Q: What does SevenNet-0+D3(BJ) (machine-learned potential) give for Ga4AsSb3 (space group Amm2, #38) (-0.5% strain applied along the [010] axis)?
A: The energy relative to the unstrained cell is 0.103 meV/atom and the uniaxial stress, positive in tension is -0.233 GPa.

Task: estimate the SevenNet-l3i5 (machine-learned potential) result for novgorodovaite (CaCH2O3Cl) ((001) biaxial strain, ε = -2%).
Answer: energy relative to the unstrained cell 4.036 meV/atom and mean in-plane stress, positive in tension -2.653 GPa

Q: What does r2SCAN give for Al2PAs (space group R3m, #160) ((11-20)-plane biaxial strain: -3.6%, cell clamped out of plane)?
A: The energy relative to the unstrained cell is 38.29 meV/atom and the mean in-plane stress, positive in tension is -8.358 GPa.

Task: estimate the Stillinger-Weber (force field) result for ZnHgSTe (space group Pmm2, #25) (+4.5% [100]/[001] shear strain).
Answer: energy relative to the unstrained cell 4.629 meV/atom and shear stress 1.246 GPa

Task: estimate the rigid-ion Morse (force field) result for SrTiGeO5 (space group P2_1/c, #14) ((001)-plane biaxial strain: +2.4%, cell clamped out of plane) (remark: doubtful).
Answer: energy relative to the unstrained cell 12.28 meV/atom and mean in-plane stress, positive in tension 5.892 GPa

Q: What does rigid-ion Morse (force field) give for GeSi3O8 (space group P2/m, #10) (-3.6% [100] uniaxial strain, lateral dimensions fixed)?
A: The energy relative to the unstrained cell is 17.43 meV/atom and the uniaxial stress, positive in tension is -18.79 GPa.

Task: estimate the PET-OMAD-S (machine-learned potential) result for Al8P3As5 (space group R3m, #160) ((0001) biaxial strain, ε = -1%).
Answer: energy relative to the unstrained cell 2.162 meV/atom and mean in-plane stress, positive in tension -1.619 GPa

Q: What does GFN1-xTB (tight binding) give for InAl3As4 (space group R3m) (+1.6% biaxial strain in the (0001) plane)?
A: The energy relative to the unstrained cell is 3.743 meV/atom and the mean in-plane stress, positive in tension is 1.619 GPa.